First-principles data

| crystal | space group | case | functional | remark | result |
|---|---|---|---|---|---|
| hydroxylated (001) face of monoclinic-phase HfO$_{2}$ with bridge-bonded OH at an areal density of 7.6 nm⁻² | - | band of the bend of OH bonded to two Hf (the 3rd highest in wavenumber of 4 such; 3 modes per cell) at the reacting site after the step O-H* + MoO2Cl2 → O-MoO2Cl* + HCl, 1.1 nm² cell | r2SCAN+rVV10 | such values missed their lab check in r2SCAN+rVV10; the product may have lower forms | intensity-weighted average harmonic wavenumber 772 1/cm; harmonic freq. (deuterated, H → D) 583 1/cm |
| Si(001)-(2×1) slab with the remaining surface sites passivated by hydrogen | - | band of the Si-H stretch of SiH bonded to three Si (one mode per cell) beside the reacting site before the step H2O(g) → OH* + H* (at the two atoms of one dimer (bare Si and bare Ge)), 2.4 nm² cell | GGA-PBEsol | - | band position (harmonic approximation) 2095 1/cm |
| Ge(100)-(2×1), with one OH and one H on each dimer, and every OH on the same side of the row | - | band of the O-H stretch of weakly hydrogen-bonded OH bonded to Ge and Hf (one mode per cell) at the reacting site after the step O-H* + HfCl4 → O-HfCl3* + HCl, 1.3 nm² cell | rev-vdW-DF2 | the product may have lower forms | band position (harmonic approximation) 3501 1/cm |
| zinc-blende indium monophosphide | - | Be-O pair (Be$_{In}$–O$_{P}$), charge 0, C3v symmetry, local vibrational mode: the 3rd highest of 8 | r²SCAN | less sure, as it changed much with one k-point; may lie within the host's longitudinal optical band | harmonic wavenumber ν̃ 348 1/cm |
| α-cristobalite SiO2(101) with 4.9 single silanols per nm² | - | band of the O-H stretch of OH bonded to Hf and Si (one mode per cell) at the reacting site before the step O-HfCl2(OH)* + H2O → O-HfCl(OH)2* + HCl (earlier: HfCl4 binds at O-H and loses Cl as HCl, then H2O replaces the grafted group's Cl with OH, releasing HCl), 1.6 nm² cell | GGA-PBEsol | such values missed their lab check in r2SCAN+rVV10 | band position (harmonic approximation) 3578 1/cm |
| a-InGaZnO$_{4}$ with 6.9 surface OH sites per nm² | - | band of the Hf-O stretch of O bonded to Hf and In (mixed with the In-O stretch of O bonded to Hf and In; one mode per cell) at the reacting site after the step O-H* + O-HfCl3* → (O)2HfCl2* + HCl (earlier: HfCl4 binds at O-H and loses Cl as HCl), 1.2 nm² cell | r2SCAN+rVV10 | such values missed their lab check in r2SCAN+rVV10; one small patch, and a learned potential made the glass; the product may have lower forms | band position (harmonic approximation) 870 1/cm; harmonic freq. (deuterated, H → D) 870 1/cm |
| bare molybdenum (110) substrate | - | band of the antisymmetric C-H stretch of CH3 bonded to C (mixed with the antisymmetric C-H stretch of CH2 bonded to C and Zn; the 2nd highest in wavenumber of 3 such; one mode per cell) at the reacting site after the step ZnEt2 → ZnEt* + Et*, 1.1 nm² cell | GGA-PBEsol | such values missed their lab check in r2SCAN+rVV10; the product may have lower forms | band position (harmonic approximation) 3010 1/cm |
| hexagonal lanthanum sesquioxide | P$\bar{3}$m1 | vacancy-H pair (v$_{La}$–H$_{i}$), charge -2, C1 but nearly Cs symmetry, local vibrational mode: the highest of 3, mainly a stretch of O-H | RPBE at r2SCAN's lattice | - | harmonic wavenumber ν̃ 3666 1/cm |